Simulation summary

dissociative electron attachment to gas-phase RuCl(NH₂) producing RuCl⁻ and NH₂
functional: B2GP-PLYP-D3(BJ)//ωB97X-D3(BJ)
remark: not checked against measurements
thermochemical threshold energy at 0 K: 1.65 eV

electron-impact ion-pair formation from gas-phase NiCl₂(NH₃) producing NiCl₂⁻ and NH₃⁺
functional: ωB97M-V//ωB97X-D3(BJ)
remark: not checked against measurements
thermochemical threshold energy at 0 K: 8.35 eV

the gas-phase ion-pair formation e⁻ + GaBr3(OMe2) → GaBr2(OMe2)⁺ + Br⁻ + e⁻
functional: r²SCAN-D4//ωB97X-D3(BJ)
remark: not checked against measurements
thermochemical threshold energy at 0 K: 6.97 eV

gas-phase dissociative electron attachment e⁻ + GeMe3(CH2Ph) → GeMe3⁻ + CH2Ph
functional: ωB97M-V//ωB97X-D3(BJ)
remark: not checked against measurements
thermochemical threshold energy at 0 K: 1.77 eV

the gas-phase dissociative ionization e⁻ + Fe(dmbd)(CO)2 → Fe(CO)2 + dmbd⁺ + 2 e⁻, dmbd: 2,3-dimethylbutadiene
functional: ωB97M-V//ωB97X-D3(BJ)
remark: not checked against measurements; a ground state's spin is unsure
thermochemical threshold energy at 0 K: 10.34 eV

gas-phase DI channel e⁻ + S(O)H₂ → 2e⁻ + S(O)H⁺ + H
functional: r²SCAN-D4//ωB97X-D3(BJ)
remark: not checked against measurements
thermochemical threshold energy at 0 K: 12.55 eV

polar dissociation of an isolated GaCl₃(OH₂) molecule to GaCl₂(OH₂)⁺ and Cl⁻ by electron impact
functional: ωB97M-V//ωB97X-D3(BJ)
remark: not checked against measurements
thermochemical threshold energy at 0 K: 7.70 eV

the gas-phase ion-pair formation e⁻ + SnMe3(tBu) → SnMe2(tBu)⁺ + CH3⁻ + e⁻
functional: PBE0-D3(BJ)//ωB97X-D3(BJ)
remark: not checked against measurements
thermochemical threshold energy at 0 K: 9.08 eV

dissociative electron capture by gaseous ZrF₃ to give ZrF₂ + F⁻
functional: PBE0-D3(BJ)//ωB97X-D3(BJ)
remark: not checked against measurements; a ground state's spin is unsure
thermochemical threshold energy at 0 K: 3.55 eV

gas-phase ion-pair formation e⁻ + SiCl(OMe) → SiCl⁺ + OCH3⁻ + e⁻
functional: CCSD(T)//ωB97X-D3(BJ)
remark: not checked against measurements
thermochemical threshold energy at 0 K: 10.60 eV

gas-phase dissociative ionization e⁻ + Ti(iPr)(OMe)3 → Ti(OMe)3 + iPr⁺ + 2 e⁻
functional: r²SCAN-D4//ωB97X-D3(BJ)
remark: not checked against measurements
thermochemical threshold energy at 0 K: 9.52 eV

the gas-phase dissociative ionization e⁻ + Rh(EtCp)(C2H4)2 → Rh(EtCp)(C2H4)⁺ + C2H4 + 2 e⁻
functional: ωB97M-V//ωB97X-D3(BJ)
remark: not checked against measurements
thermochemical threshold energy at 0 K: 8.00 eV